Cu2GaBSe4 (I-4) by HSE06 with spin-orbit coupling where it matters, at 300 K => m*_DOS,h (HSE06) 0.75 m_0